DFT results

| formula | case | functional | remark | result |
|---|---|---|---|---|
| self-trapped hole center in the peroxide configuration (q = +2) in a-InGaZnO4 (quench rate 3 K ps⁻¹) | on atoms at most a few Å from an O site at the VB maximum, starting bond distances to Ga/Zn/Zn = 1.82/1.89/1.90 Å | r2SCAN meta-GGA | a learned potential made the glass; not checked against measurements, and a related check on crystals missed; a single hole may be bound too weakly; one site in one model; includes a lasting rearrangement of the glass; the holes would rather be in the valence band | U_eff -0.23 eV |
| vacant Si site near the SiO2/4H-SiC interface, SiO2 on both polar faces | 0.7 Å into the 4H-SiC from interface 1, the Si face, (0001), of 4H-SiC against SiO2, at a site bonded to 3 C + 1 O | HSE06 hybrid DFT | one site in one model; the defect moves or rebonds away from this site; includes a wider rearrangement of the stack; its rebonding leaves an atom further out short of a bond; a broken-symmetry spin state; this method missed its lab check | U_eff (q = 0) 0.29 eV |
| N on O's site in amorphous In-Ga oxide (In:Ga = 2:1) | at an O site originally bonded to Ga at 1.85 Å, Ga at 1.87 Å, In at 2.30 Å | r2SCAN meta-GGA | a learned potential made the glass; not checked against measurements, and a related check on crystals missed; a single hole may be bound too weakly; one site in one model; may include the glass's own relaxation | U_eff 0.40 eV |
| peroxide O-O dimer (self-trapped holes, defect charge +2) in amorphous In-Ga-O (3:1 In:Ga) | in the few-Å vicinity of a VBM O atom, initially threefold coordinated by In (2.01, 2.09, 2.11 Å) | HISS | a learned potential made the glass; not checked against measurements, and a related check on crystals missed; a single hole may be bound too weakly; one site in one model | U_eff -0.96 eV |
| O vacancy near the interface of a-HfO2 on ML MoS2 | a-HfO2 side, 4.2 Å from interface 1, site with 3 Hf nearest neighbors | HISS | one site in one model; a lower structure may be missing; the same calculation in HSE06 missed its lab check | U_eff (q = +1) -0.02 eV |
| N vacancy near the interface of SiO2 on the polar faces of GaN | 1.3 Å into GaN from interface 1, Ga-face GaN (0001) / SiO2, 4-fold Ga coordination | HISS | one site in one model; the defect moves or rebonds away from this site; includes a wider rearrangement of the stack; not converged with the cell's size; the same calculation in HSE06 missed its lab check | U_eff (q = +2) -0.29 eV; U_eff (q = +1) 1.08 eV |
| nitrogen-on-oxygen substitutional defect in amorphous indium-gallium-zinc oxide (In:Ga:Zn molar ratio of 5:1:3) | O site originally coordinated by two Zn at 1.91 and 1.98 Å and two In at 2.16 and 2.23 Å | HSE06 hybrid DFT | a learned potential made the glass; not checked against measurements, and a related check on crystals missed; a single hole may be bound too weakly; one site in one model | U_eff -0.65 eV |
| interstitial H near the interface of SiO2 on Si(110) | 3.4 Å into the Si from interface 2, bonded to 2 Si at charge +1, bonded to 1 Si at charge -1 | HSE06 hybrid DFT | one site in one model; its depth differs with its charge; this method missed its lab check | U_eff (q = 0) -0.08 eV |